At the TASK level, an O vacancy with added NH near the interface of amorphous Al2O3 on amorphous InGaZnO4 (distance from interface 1 into the amorphous InGaZnO4: 2.4 Å) (remark: one site in one model; a metastable level in HSE06; the glass itself may hold the carrier; the same calculation in HSE06 missed its lab check) shows a (+2/+1) charge transition level above the a-InGaZnO4 VBM of 0.14 eV.
According to HISS, hydrogen interstitial close to the amorphous SiO2/amorphous InGaZnO4 interface (amorphous InGaZnO4 layer, 4.0 Å away from interface 2, bonded to 1 oxygen when the charge is +1 and to 1 gallium when it is -1) (remark: one site in one model; one charge is only metastable; its depth differs with its charge; the same calculation in HSE06 missed its lab check) has a (+1/0) charge transition level above the a-InGaZnO4 VBM of 6.58 eV.
At the r2SCAN level, hydrogen interstitial close to the amorphous HfO2/amorphous InGaZnO4 interface (5.4 Å inside a-InGaZnO4 from interface 2, O coordination number 1 (q = +1) and 1 (q = -1)) (remark: one site in one model; a metastable level in HSE06; the glass itself may hold the carrier; the H stays a proton, with its electrons on the stack's own atoms; the same calculation in HSE06 missed its lab check) shows a (0/-1) charge transition level above the a-InGaZnO4 VBM of 1.50 eV.